Within DFT-r2SCAN, tin substituting for aluminum at the coincidence interface between Al-terminated θ-CuAl2(001) and TiN(001) (solute coverage 1 atom per 0.72 nm², 1:4 coincidence cell, 0° rotation, TiN strained 0.3% and 0.3%) (remark: this method missed its lab check; an idealized interface, with no sites tried inside the TiN) is found to have a Rice-Wang change in the work of separation per solute atom (negative if embrittling) (solute on the CuAl2 fracture surface) of -1.01 eV and a change in the work of separation per area (solute on the CuAl2 fracture surface) of -0.22 J/m².
Within B3LYP-D4/C-PCM with 12 explicit outer waters, aqueous [Sb(C2H4NO2)2(OH)(H2O)] (pentagonal pyramidal, singlet, ligand bound by 2 amine N and 2 carboxyl O; ligand, in any protonation state: glycinate) is found to have a mean bond length from Sb to the ligand's amine N of 2.360 Å, a mean bond length from Sb to the ligand's carboxyl O of 2.425 Å, a mean bond length from Sb to hydroxide of 2.015 Å, a mean bond length from Sb to water of 2.725 Å, a number of hydrogen bonds donated to the outer waters of 5 and a number of hydrogen bonds accepted from the outer waters of 6.
Within HSE06 ΔSCF on r2SCAN geometries, Sb on Ga's site in zinc-blende GaP (F-43m) (charge 0, atom: Ga with 4 P at 2.36 to 2.39 Å, 4.1 Å from the defect) (remark: such values missed their lab check, which had only other elements; one k-point can split like atoms by about 0.3 eV) is found to have a core-level Ga 2p binding-energy shift (relative to the perfect crystal) of 0.12 eV.
Within DFT-r2SCAN, an O atom (bonded to 4 In; 3.77 Å from the defect) at interstitial H (charge -1; as H on metal; nearest metals In at 1.9 Å, In at 2.0 Å, In at 2.8 Å, In at 3.0 Å and In at 3.3 Å) in amorphous In2O3 (remark: not checked against measurements; a learned potential made the glass; usually not the lowest form at this charge; without the cell's charged background, about 0.2 eV higher per unit of positive charge; with the core hole its sign may differ) is found to have an initial-state O 1s binding-energy shift (relative to its element's mean in the defect-free film) of 0.54 eV and an initial-state O 1s binding-energy shift (relative to the same atom without the defect) of -0.15 eV.
Ar_i in platinum dialuminide (PtAl2) (Fm-3m) (Ar occupying the site of a dislodged Pt atom, at 1 bar Ar partial pressure, if no compound precipitates) was studied in r2SCAN+rVV10 on rescaled r2SCAN geometries (remark: not checked against measurements; the lowest interstitial has a host atom off its site, which may take a high barrier to reach; in the undisturbed crystal it would dissolve less, bind to vacancies much more strongly and perhaps move faster), where its log10 of the solubility in Ar atoms per host atom (100 °C) equals -68.5, its log10 of the solubility in Ar atoms per host atom (400 °C) equals -40.5 and its log10 of the solubility in Ar atoms per host atom (800 °C) equals -27.5.
Within DFT-r2SCAN, an O atom (bonded to 2 In and 3 Zn; 3.89 Å from the defect) at interstitial H (charge -1; as a hydroxyl; nearest metals Zn at 2.7 Å, In at 2.7 Å, Zn at 2.8 Å, Zn at 3.1 Å and Zn at 3.1 Å) in amorphous In-Zn-O with In:Zn = 1:2 (remark: such values missed their lab check; a learned potential made the glass; it may ionize in a larger cell; metals trap two of the electrons, and in HSE06 such forms are almost never as stable as charge +1; includes a lasting rearrangement of the glass) is found to have a quadrupole coupling C_Q of ¹⁷O of -2.25 MHz and a field-gradient asymmetry η of 0.88.
Within LAK on r2SCAN geometries, an In atom (bonded to 5 O; to 6 O without the defect; 2.60 Å from the defect) at interstitial H (charge -1; as a hydroxyl; nearest metals Ga at 2.4 Å, Ga at 2.5 Å, In at 2.6 Å, In at 2.9 Å and Ga at 3.3 Å) in amorphous In-Ga-Zn oxide (In:Ga:Zn = 3:2:1) (remark: such values missed their lab check, which had only other elements; a learned potential made the glass; metals trap two of the electrons, and in HSE06 such forms are almost never as stable as charge +1) is found to have a quadrupole coupling C_Q of ¹¹⁵In of -260 MHz.
S_Se in ordered Mg0.125Zn0.875Se (F-43m) (ordered-alloy host, Wyckoff position 16e, coordinated by 3 Zn and 1 Mg (mean bond length 2.47 Å)) was studied in r2SCAN with HSE06 band edges, where its only stable charge equals 0.00 e.
Within DFT-HSE06, the V_Ge–Ga_Ge center in α-germanium (at the measured lattice, charge -2, spin 1/2, about Cs symmetry, nucleus: Ge with 4 Ge at 2.45 to 2.48 Å, 4.29 Å from the atom with the most spin, mean of 2 alike) (remark: probably depends on the cell's size; sensitive to the k-mesh; the isotropic part lacks core polarization) is found to have a principal ⁷³Ge hyperfine value (smallest in size) of -3.10 MHz, a principal ⁷³Ge hyperfine value (middle in size) of -3.20 MHz and a principal ⁷³Ge hyperfine value (largest in size) of -6.92 MHz.
Li_i in 3R-molybdenum disulfide was studied in DD-RSH-CAM + a hydrogenic model with r2SCAN's band mass (remark: a lower state may be missing; this method missed its lab check), where its transition level above valence band (+1/0) equals 1.25 eV and its transition level below conduction band (+1/0) equals 0.08 eV.
The Sn_Si–In_Si center in silicon-I (N↑ − N↓ equivalent to 1 μB at q = 0 and 0 μB at q = -1) was studied in HISS + one-dimensional multiphonon theory with HSE06 coupling (remark: the pair isn't bound at some charges; from an extrapolated curve; other routes probably dominate; such values missed their lab check badly, and real capture can be far faster), where its direct multiphonon capture cross-section at 300 K (hole capture at charge -1) equals 1.3e-15 cm².
Within LAK on r2SCAN geometries, an O atom (bonded to 3 In and 1 Ga; 2.39 Å from the defect) at interstitial H (charge -1; as a hydroxyl; nearest metals In at 2.6 Å, In at 2.7 Å, In at 2.8 Å, Zn at 3.2 Å and In at 3.2 Å) in non-crystalline In–Ga–Zn oxide with [In]:[Ga]:[Zn] = 4:1:1 (remark: such values missed their lab check; a learned potential made the glass; it may ionize in a larger cell; metals trap two of the electrons, and in HSE06 such forms are almost never as stable as charge +1) is found to have a quadrupole coupling C_Q of ¹⁷O of -4.77 MHz.